Calculated properties

wurtzite AlN in P63mc, Ge on Al's site next to Zn on Al's site, charge -1, spin 1/2, about C1 symmetry, nucleus: Al with 4 N at 1.84 to 1.90 Å, 3.21 Å from the atom with the most spin; PBEsol on HSE06 geometries (remark: this charge is never the stable one; the isotropic part lacks core polarization); isotropic ²⁷Al hyperfine coupling a 23.8 MHz; axial ²⁷Al hyperfine coupling b (A∥ = a + 2b) 1.79 MHz
sapphire (Al2O3), Zn–Y defect pair (ZnAl–YAl), charge 0, spin 1/2, about C1 symmetry, nucleus: Al with 6 O at 1.84 to 1.98 Å, 1.87 Å from the atom with the most spin; PBEsol on HSE06 geometries (remark: the isotropic part lacks core polarization); isotropic ²⁷Al hyperfine coupling a -14.9 MHz; axial ²⁷Al hyperfine coupling b (A∥ = a + 2b) 0.67 MHz